{"formula": "rhombohedral CsN2O6Tl", "sg": "#160", "xc": "r2SCAN with spin-orbit coupling", "r2SCAN VBM valley splitting [meV]": 0.000}
{"formula": "β-Cu2HgI4", "sg": "#121", "xc": "r2SCAN with spin-orbit coupling", "r2SCAN VBM valley splitting [meV]": 0.000}
{"formula": "half-Heusler BiPdSc", "sg": "#216", "xc": "r2SCAN with spin-orbit coupling", "r2SCAN VBM valley splitting [meV]": 0.000}
{"formula": "trigonal AlBaHPb", "sg": "#156", "xc": "r2SCAN with spin-orbit coupling", "r2SCAN VBM valley splitting [meV]": 0.000}